First-principles data

According to r2SCAN+rVV10, Y4GeTe3 (space group Cmmm) has a centre of gravity of the occupied Te 5s states with respect to the Fermi energy of -12.64 eV, a Te 5p electron count per atom (filled states) of 4.6 and a centre of gravity of the occupied Te 5p states with respect to the Fermi energy of -4.31 eV.

At the DFT-r2SCAN level, hexagonal LaPt3Cu2 (space group P6/mmm, #191) shows an unscreened plasma frequency of 4.38 eV, an rms band velocity at the Fermi level of 5.47 ×10⁵ m/s, a ρλ of 14.8 ×10⁻¹⁶ Ω m², a minimum unscreened plasma frequency of 3.91 eV, a largest intraband plasma frequency of 5.20 eV and a product of resistivity and electron mean free path along the most favourable axis of 11.3 ×10⁻¹⁶ Ω m².

According to DFT-r2SCAN, cubic Hf2RuRh (space group Fm-3m, #225) has a ⟨V_Bader⟩(Hf) of 13.1 Å^3, a ⟨V_Bader⟩(Ru) of 21.3 Å^3 and a ⟨V_Bader⟩(Rh) of 20.6 Å^3.

At the DFT-r2SCAN level, tetragonal SmOs2Si2 (space group I4/mmm, #139) shows an avg. Im ε_inter for λ from 800 to 2500 nm of 23.